Computed values

Crystal, System, Functional, Remark, Highest zone-center phonon [cm⁻¹]
SnTiSSe3, "free-standing 2D crystal, uniaxially strained by -1% along a shortest lattice vector", PET-OMAD-S (machine-learned potential), without LO-TO splitting, 327